Simulation summary

a slab model of the tetragonal Hf0.5Zr0.5O2 (100) surface (P42/nmc, free-standing, 8 cation layers) (Miller indices referred to a 3.6 × 3.6 × 5.2 Å cell, alternating Hf and Zr planes, 3 O each replaced by 2 F per surface per 37 Å² cell) was studied in PBEsol on r²SCAN+rVV10 geometries (remark: not checked against measurements; the bare film is only metastable; it may have no barrier to the lower form; only metastable), where its reaction energy relative to the bare film per O replaced by 2 F, consuming HF and releasing H2O (negative if favorable) equals -1.782 eV.

a vacuum-separated ZrO2 (100) slab containing 6 cation planes and constructed from the antipolar orthorhombic structure (space group Pbca) (H2O adsorbed on both surfaces at 4 per 27 Å² each, indexed to lattice parameters 10.1, 5.3 and 5.1 Å) was studied in one-shot HSE06 on r²SCAN+rVV10 orbitals and geometries (remark: the same calculation in r2SCAN+rVV10 missed its lab check; the bare film is only metastable), where its integral adsorption energy per H2O, starting from the uncovered film (negative for exothermic uptake) equals -0.996 eV.

a free-standing HfO2 slab (parent phase: polar orthorhombic Pca21, orientation: (011), cation layers: 12) (polar along c, added OH⁻/H⁺ ion pairs at 1 per 37 Å² cell, anion on the positive face and cation on the negative) was studied in r²SCAN on r²SCAN+rVV10 geometries (remark: not checked against measurements; the bare film is only metastable), where its reaction energy relative to the bare film per pair of charges added to the surfaces, with uptake of H2O (negative if favorable) equals -3.701 eV.